Computed values

GdScO₃ (perovskite), (111)-oriented film under 0% biaxial strain, Pnma phase | LDA (remark: not checked against measurements; functionals give different space groups) | deformation energy vs. the unstressed lattice: 29.3 meV per formula unit | mean of the two in-plane principal stresses (tension taken as positive): 3.0 GPa